When nitrogen substituting for oxygen in amorphous InGaZnO4 (O site originally coordinated by three In (2.06, 2.21, 2.24 Å) and one Zn (2.16 Å)) is calculated with r2SCAN (remark: a learned potential made the glass; not checked against measurements, and a related check on crystals missed; the RPA puts such levels lower in energy; one site in one model; includes a lasting rearrangement of the glass), the (+/−) transition level below the conduction band is 1.12 eV.